Computed values

HSE06 hybrid DFT gives a carbon divacancy in 3C-CSi [F-43m] (3C polytype, charge +1, spin 1/2, about Cs symmetry, nucleus: Si with 4 C at 1.88 to 1.90 Å, 3.06 Å from the atom with the most spin, mean of 2 alike) (remark: the isotropic part lacks core polarization) an isotropic hyperfine constant a(²⁹Si) of -7.98 MHz and an axial component b of the ²⁹Si hyperfine tensor (A∥ = a + 2b) of -1.21 MHz.
TASK gives an O vacancy with added 2 H near the interface of amorphous Al2O3 on amorphous SiO2 (2.1 Å into the amorphous Al2O3 from interface 1) (remark: one site in one model; the passivant doesn't stay bonded at the defect; an unsure charge correction; the same calculation in HSE06 missed its lab check) an ε(+4/+2) − E_VBM, a-Al2O3 of 1.09 eV.
scalar-relativistic LDA predicts that a two-atom system of uncharged S and Sb in free space (collision treated classically, repulsive wall only, lowest state found, as a function of relative translational energy) (remark: not checked against measurements) has a momentum transfer cross-section σmt at a collision energy of 100 eV of 4.25 Å², a momentum transfer cross-section σmt at a collision energy of 300 eV of 2.53 Å², a momentum transfer cross-section σmt at a collision energy of 1000 eV of 1.32 Å² and a momentum transfer cross-section σmt at a collision energy of 3000 eV of 0.635 Å².
PBE0-D3(BJ)/SMD//B3LYP-D4 gives the reaction of the F⁻ anion with Al(OH)2(H2O)–NHAl(OH)2(H2O) (model compound for AlN) that cleaves the Al–N linkage in water (explicit solvation by 3 further H2O, 1 mol dm⁻³ etchant, mechanism in which the metal first coordinates the new ligand) (remark: this method missed its lab check; includes the metal's uptake of water; the metal may hold too few waters; forms with a further bridge, which can be much lower, were left out) a ΔG of the reactant complex vs. separated reactants (25 °C) of -6.9 kJ/mol, a ΔG_TS1 vs. isolated reactants (Al–F bond making plus 2 H transfers, T = 25 °C) of 25.2 kJ/mol, a Gibbs free energy of the intermediate (bond intact, new non-water ligand on the metal) relative to the separated reactants at 25 °C of -36.1 kJ/mol, a Gibbs free energy of TS2 (Al–N bond cleavage) relative to the separated reactants at 25 °C of 19.0 kJ/mol and a Gibbs free energy of the product complex relative to the separated reactants at 25 °C of -67.6 kJ/mol.
optB88-vdW//r2SCAN+rVV10 predicts that the reaction O-H* + MoO2Br2 → O-MoOBr2(OH)* on a-Ta2O5 (4.7 OH/nm²) (1.27 nm² supercell) (remark: r2SCAN+rVV10 missed its lab check on barriers; a higher saddle may lie on the way; includes a surface proton's move; one patch of a glass that a learned potential made; other bonds change too; the slab has a lower form) has an activation barrier from the adsorbed state of 0.18 eV.
HSE06 on r2SCAN geometries predicts that an O atom (bonded to 3 In; 3.96 Å from the defect) at interstitial H (charge -1; as H on metal; nearest metals Zn at 1.8 Å, In at 1.9 Å, Zn at 2.7 Å, Ga at 2.7 Å and In at 2.8 Å) in amorphous InGaZnO4 with a low mass density of 5.24 g cm⁻³ (remark: such values missed their lab check; a learned potential made the glass; usually not the lowest form at this charge; includes a lasting rearrangement of the glass) has a ¹⁷O C_Q of 5.33 MHz.
PBE0-D3(BJ)//ωB97X-D3(BJ) predicts that gaseous InMe(OH) (name: hydroxo(methyl)indium) (remark: not checked against measurements) has an ionisation energy (vertical) of 7.61 eV, an adiabatic ionization potential of 6.66 eV, a vertical electron affinity (VEA) of 1.20 eV, an electron affinity (adiabatic) of 1.54 eV and a vertical detachment energy of the anion of 1.88 eV.
HSE06-D3(BJ)//r2SCAN+rVV10 with a CCSD(T) cluster correction predicts that the reaction H* + H* → H2(g) (recombinative desorption) at the two atoms of one dimer (Si-H and Sn-H) on H-covered Si(001)-2×1 (2.36 nm² cell) (remark: not checked against measurements; the surface rearranged as it relaxed) has a reaction energy to the separated products of 1.49 eV, a reaction energy ΔE before by-product desorption, products adsorbed of 1.42 eV and an energy of desorption of the gaseous product of 0.07 eV.
DFT (PBEsol) predicts that In2LiPd [Fm-3m] (remark: not checked against measurements) has a ballistic-limit conductance per cross-sectional area, current crossing the (001) plane of 0.604 ×10¹⁵ S/m², a ballistic-limit conductance per cross-sectional area, current crossing the (110) plane of 0.617 ×10¹⁵ S/m², a ballistic-limit conductance per cross-sectional area, current crossing the (111) plane of 0.641 ×10¹⁵ S/m² and a ⟨G/A⟩ in the ballistic limit, averaged over all plane normals of 0.622 ×10¹⁵ S/m².
r2SCAN meta-GGA predicts that the C54-TiSi2(001)/B (6.8 nm⁻²)/C54-TiSi2(001) junction (stack given bottom-up, no twist between close-packed rows, shortest axis a, longest axis c) (remark: an idealized interface; a lower structure may exist) has a q_Bader(B), interlayer average of -2.42 e, a nearest-neighbour B–Si spacing (minimum) of 1.99 Å and a nearest-neighbour B–Ti spacing (minimum) of 2.52 Å.
vdW-DF2 predicts that AlEt3 adsorbed on bare θ-TaN(0001), ending in Ta (coverage 1.12 per nm², intact) (remark: the surface is metastable, as it has a lower form) has a shortest bond length between an Al atom of the adsorbate and an Ta atom of the surface of 2.88 Å.
PBEsol on rescaled r2SCAN geometries predicts that a freestanding 0.41-nm-thick (111)-oriented thin film of AlNi [Pm-3m] (5-atomic-layer slab with two Al-terminated surfaces) (remark: this method missed its lab check on elements' work functions) has a work function of 4.49 eV.